DFT results

| formula | space group | functional | ΔH<sub>f</sub> [eV/atom] |
|---|---|---|---|
| GaLiMg | Pnma | r2SCAN | -0.23 |
| TiTaIrPtGe2 | R3m | HSE06 | -0.91 |